DFT results

Formula; System; Functional; Remark; ΔE_r averaged over coverage from 0 to this value [eV]
Si(110), H-capped at every top Si atom, with Br in place of 7.2 H per nm²; reaction H(surface) + 1/2 Br2(g) → Br(surface) + 1/2 H2(g), cell area 1.25 nm²; RPBE//r²SCAN+rVV10; "r2SCAN+rVV10 missed its lab check on metals; a rebuilt layer, which a real surface needn't reach"; -0.90